| Compound | Symmetry | Method | Excess enthalpy over a mechanical mixture of I4/mmm NiCu₂ and I4/mmm NiAg₂ [meV per atom] |
|---|---|---|---|
| Ag₃CuNi₂ | Amm2 | PBEsol | 37.67 |